Calculated properties

Within HSE06 ΔSCF on r2SCAN+rVV10 geometries, a surface N atom (bonded to 2 Si, and to Al of the adsorbate; 0.3 Å below the adsorbate-free surface's top heavy atom) beside intact adsorbed AlMe2(OiPr) on clean β-Si3N4(0001) slab (0.67 nm⁻² coverage) (remark: its lab check passed, but had no case like this; the surface is metastable, as it has a lower form; at best metastable, as a reacted form is lower) is found to have a binding energy Eb of the nitrogen 1s level with respect to the vacuum level of the surface without adsorbates (calibrated to one measured line) of 402.77 eV and an EB(N 1s) − EB(substrate N 1s) of 0.12 eV.

Within HSE06 ΔSCF on r2SCAN+rVV10 geometries, an N atom (bonded to 2 C, and to Ti of the surface) of intact adsorbed pyridine on TiO2(001) (anatase, hydroxylated, terminal OH at 4.7 nm⁻²) (0.78 nm⁻² coverage) (remark: the real surface's full reconstruction is left out) is found to have a binding energy Eb of the nitrogen 1s level with respect to the vacuum level of the surface without adsorbates (calibrated to one measured line) of 405.11 eV.

An N atom (in C6H18HfN3; bonded to 2 C and Hf; one of 3 alike) of the adsorbed product of the step C-H* + Hf(NMe2)4 → C-Hf(NMe2)3* + HNMe2 on diamond(111) slab whose top C atoms each bear a single H (1.14 nm⁻² coverage) was studied in HSE06 ΔSCF on r2SCAN+rVV10 geometries (remark: its lab check passed, but had no case like this; the product may have lower forms), where its binding energy Eb of the nitrogen 1s level with respect to the vacuum level of the surface without adsorbates (calibrated to one measured line) equals 402.54 eV.

An N atom (in C6H16NSi; bonded to 2 C and Si, and to Al of the surface) of the adsorbed product of the step SiH3* → SiH2* + H* (earlier: SiH3(NiPr2) dissociates at its bond to NiPr2) on clean (0001)-oriented α-Al2O3 surface (0.73 nm⁻² coverage) was studied in r2SCAN ΔSCF on r2SCAN+rVV10 geometries (remark: its lab check passed, but had no case like this; the product may have lower forms), where its binding energy Eb of the nitrogen 1s level with respect to the vacuum level of the surface without adsorbates (calibrated to one measured line) equals 403.01 eV.

A surface N atom (bonded to 2 Al, and to Ta of the adsorbate; 0.3 Å above the adsorbate-free surface's top heavy atom) beside reacted TaCl5 (split into Cl4Ta (on Al and N) and Cl (on Al)) on bare AlN(10-10) (coverage 1.08 per nm²) was studied in HSE06 ΔSCF on r2SCAN+rVV10 geometries (remark: its lab check passed, but had no case like this; other products may be lower), where its binding energy Eb of the nitrogen 1s level with respect to the vacuum level of the surface without adsorbates (calibrated to one measured line) equals 401.79 eV and its EB(N 1s) − EB(substrate N 1s) equals 0.67 eV.

Within HSE06 ΔSCF on r2SCAN+rVV10 geometries, an N atom (in C6H7N; bonded to 2 H and C, and to Zn of the surface; donating an H bond to S) of reacted aniline (bonded to the surface, from which H2S came loose) on zinc-blende ZnS(110) at one H2S per top Zn, of which 1/3 have split into SH and H (0.82 nm⁻² coverage) (remark: its lab check passed, but had no case like this; the surface is metastable, as it has a lower form; other products may be lower) is found to have a binding energy Eb of the nitrogen 1s level with respect to the vacuum level of the surface without adsorbates (calibrated to one measured line) of 404.80 eV.

A surface N atom (bonded to 3 Ga, and to Si of the adsorbate; 0.1 Å above the adsorbate-free surface's top heavy atom) beside reacted SiH2I2 (split into H2ISi (on Ga and N) and I (on Ga)) on clean GaN(10-10) (1.01 nm⁻² coverage) was studied in HSE06 ΔSCF on r2SCAN+rVV10 geometries (remark: its lab check passed, but had no case like this; other products may be lower), where its binding energy Eb of the nitrogen 1s level with respect to the vacuum level of the surface without adsorbates (calibrated to one measured line) equals 402.64 eV and its EB(N 1s) − EB(substrate N 1s) equals 0.85 eV.

An N atom (in C6H20AlN3; bonded to 2 C and Al) of reacted Al(NMe2)3 (turned into C6H20AlN3 (with H2 from the slab, on O)) on (0001) face of low quartz (α-SiO2), terminated by geminal silanols at 9.7 per nm² (0.70 nm⁻² coverage) was studied in PBEsol ΔSCF on r2SCAN+rVV10 geometries (remark: its lab check passed, but had no case like this; other products may be lower), where its binding energy Eb of the nitrogen 1s level with respect to the vacuum level of the surface without adsorbates (calibrated to one measured line) equals 403.98 eV.